First-principles data

We ran r²SCAN on HSE06 geometries on a single vacancy neighboring an interstitial F atom in diamond-cubic Ge [Fd-3m, No. 227] (at the measured lattice, charge -1, spin 1, about Cs symmetry, nucleus: F with 1 Ge at 1.81 Å, part of the defect, 2.73 Å from the atom with the most spin) (remark: the ground state is unsure; probably depends on the cell's size; in a test radical the isotropic part was over 25% off the all-electron value) and found that its Fermi contact hyperfine constant for ¹⁹F is 77.5 MHz and its anisotropic ¹⁹F hyperfine constant b (A∥ = a + 2b) is -8.62 MHz.

We ran PBEsol on HSE06 geometries on Sc on Ga's site next to interstitial F in wurtzite GaN [P63mc] (charge 0, spin 1/2, about Cs symmetry, nucleus: F with 1 Sc at 1.94 Å and 1 N at 2.17 Å, part of the defect, 2.17 Å from the atom with the most spin) (remark: this charge is never the stable one; in a test radical the isotropic part was over 25% off the all-electron value) and found that its Fermi contact hyperfine constant for ¹⁹F is 244 MHz and its anisotropic ¹⁹F hyperfine constant b (A∥ = a + 2b) is 169 MHz.

When W on In's site next to interstitial F in InGaZnO4 [P2/m] (Ga and Zn ordered in rows, charge +1, spin 1/2, on the In site with 6 O at a mean 2.19 Å, about Cs symmetry, nucleus: F with 2 In at 2.19 Å, 3 O at 2.21 to 2.46 Å and 1 Ga at 2.33 Å, part of the defect, 3.52 Å from the atom with the most spin) is calculated with r²SCAN on HSE06 geometries (remark: sensitive to the k-mesh; rough, as it's sensitive to the k-mesh; in a test radical the isotropic part was over 25% off the all-electron value), the Fermi contact hyperfine constant for ¹⁹F is -4.97 MHz and the anisotropic ¹⁹F hyperfine constant b (A∥ = a + 2b) is -2.85 MHz.

When F on O's site next to a vacancy of Hf in HfSiO4 [I41/amd] (charge 0, spin 1/2, about C1 symmetry, nucleus: F with 1 Si at 1.62 Å and 1 Hf at 2.46 Å, part of the defect, 3.14 Å from the atom with the most spin) is calculated with PBEsol on HSE06 geometries (remark: this charge is never the stable one; in a test radical the isotropic part was over 25% off the all-electron value), the Fermi contact hyperfine constant for ¹⁹F is -2.70 MHz and the anisotropic ¹⁹F hyperfine constant b (A∥ = a + 2b) is 1.88 MHz.

We ran PBEsol on HSE06 geometries on a F dopant on an O site neighboring an Y dopant on a Hf site in ferroelectric orthorhombic HfO2 (charge +1, spin 1/2, on the O site with 3 Hf at a mean 2.10 Å, about C1 symmetry, nucleus: F with 2 Hf at 2.18 to 2.23 Å, 1 Y at 2.20 Å and 1 O at 2.40 Å, part of the defect, 3.16 Å from the atom with the most spin) (remark: the electron may be partly the host's own; in a test radical the isotropic part was over 25% off the all-electron value) and found that its Fermi contact hyperfine constant for ¹⁹F is 0.95 MHz and its anisotropic ¹⁹F hyperfine constant b (A∥ = a + 2b) is 1.44 MHz.